Computed values

We ran r2SCAN on a Ga atom (with a share of the trapped electrons; neighbours O at 1.91, 1.93 and 1.94 Å; nearest metal Zn at 2.57 Å; 1.86 Å from the defect) at an O vacancy (charge 0; the missing O was bonded to 1 In, 2 Ga and 1 Zn; nearest metals Zn at 1.7 Å, Ga at 1.8 Å, Ga at 1.9 Å, In at 2.5 Å and Zn at 3.7 Å) in reduced-density amorphous InGaZnO$_4$ (ρ = 5.24 g cm⁻³) (remark: a learned potential made the glass) and found that its additional s electron count in the atom's sphere compared with its defect-free value is 0.12.